| Formula | Symmetry | Functional | Compression modulus [GPa] | experimental value |
|---|---|---|---|---|
| monoclinic tantalum palladium selenide (Ta2PdSe6) | C2/m | r²SCAN+rVV10 | 42 | - |
| tetragonal titanium manganese antimonide (Ti4MnSb2) | I4/mcm | r2SCAN | 84 | - |
| monoclinic cobalt aluminum silicide (Co3AlSi5) | C2/c | r2SCAN | 181 | - |
| LaSeF | P63/mmc | r2SCAN | 85 | - |
| double perovskite Sr2CaUO6 | - | r2SCAN | 110 | - |
| rhombohedral calcium zirconium nitride (CaZrN2) | R-3m | LDA | 188 | - |
| chalcopyrite copper aluminium disulphide | - | r2SCAN | 88 | bulk modulus 94 GPa (chalcopyrite) |
| cubic Sc3SiC | Pm-3m | r2SCAN | 114 | - |